crystal, symmetry, method, remark, result, expt.
AuCu3-type LaPd3, -, CHGNet 0.3.0 (machine-learned potential), -, G_H 16.68 GPa; Young's modulus (Voigt–Reuss–Hill average) 47.49 GPa; C11 122.3 GPa; C12 94.63 GPa; C44 18.91 GPa; Poisson's ratio (Voigt–Reuss–Hill average) 0.424, -
zinc-blende CdTe, F-43m, PBE, -, G_H 13.35 GPa; Young's modulus (Voigt–Reuss–Hill average) 35.56 GPa; C11 46.32 GPa; C12 29.91 GPa; C44 18.48 GPa, "shear modulus 14.2 GPa, Young's modulus 37 GPa (zincblende), C11 53.51 GPa (zincblende, 298 K), C12 36.9 GPa (300 K), C44 20.61 GPa (zinc blende, 77 K)"
Fe2Pt3Ni3, Pmm2, EAM (force field), -, G_H 49.23 GPa; Young's modulus (Voigt–Reuss–Hill average) 135.9 GPa; Poisson's ratio (Voigt–Reuss–Hill average) 0.380; isotropic aggregate V_P 4.138 km/s; shear sound speed (polycrystalline) 1.821 km/s; Debye temperature from elastic constants 265.8 K, -
Y2AlCoO6, P-6m2, MACE-MPA-0 (machine-learned potential), not the ground state, G_H 61.62 GPa; Young's modulus (Voigt–Reuss–Hill average) 163.6 GPa; C11 209.1 GPa; C12 115.0 GPa; C13 138.1 GPa; C33 228.8 GPa, -
wurtzite SiGe, P63mc, PBE, -, G_H 55.76 GPa; Young's modulus (Voigt–Reuss–Hill average) 133.6 GPa; energy relative to the Pmma phase 18.92 meV per atom; Poisson's ratio (Voigt–Reuss–Hill average) 0.198; H_V (empirical estimate) 8.420 GPa, -
Pb2CGe, P3m1, MACE-MPA-0 (machine-learned potential), -, G_H 17.89 GPa; Young's modulus (Voigt–Reuss–Hill average) 47.91 GPa; C11 70.54 GPa; C12 36.26 GPa; C13 38.42 GPa; C33 79.99 GPa, -
HfTaSi4, F222, PET-OMat-S (machine-learned potential), -, G_H 106.2 GPa; Young's modulus (Voigt–Reuss–Hill average) 260.9 GPa, -
Ag2HgSiTe4, I-42m, PBEsol, -, G_H 14.69 GPa; Young's modulus (Voigt–Reuss–Hill average) 40.03 GPa; C11 61.00 GPa; C12 41.20 GPa; C13 43.26 GPa; C33 58.89 GPa, -
In3AlP2As2, R3m, PBE, -, G_H 31.06 GPa; Young's modulus (Voigt–Reuss–Hill average) 79.04 GPa; C11 105.3 GPa; C12 37.21 GPa; C13 30.62 GPa, -
Al4PN3, P-43m, optB86b-vdW, -, G_H 84.82 GPa; Young's modulus (Voigt–Reuss–Hill average) 214.8 GPa; C11 224.1 GPa; C12 117.8 GPa; C44 116.0 GPa; Poisson's ratio (Voigt–Reuss–Hill average) 0.266, -
CdZn3S3Se, Cm, Stillinger-Weber (force field), -, G_H 35.91 GPa; Young's modulus (Voigt–Reuss–Hill average) 93.82 GPa; Poisson's ratio (Voigt–Reuss–Hill average) 0.306; isotropic aggregate V_P 5.290 km/s; shear sound speed (polycrystalline) 2.794 km/s; Debye temperature from elastic constants 332.8 K, -
Li2NbAsO6, R3, SevenNet-0 (machine-learned potential), -, G_H 25.88 GPa; Young's modulus (Voigt–Reuss–Hill average) 69.33 GPa; C11 193.0 GPa; C12 92.25 GPa; C13 14.76 GPa; C33 93.69 GPa, -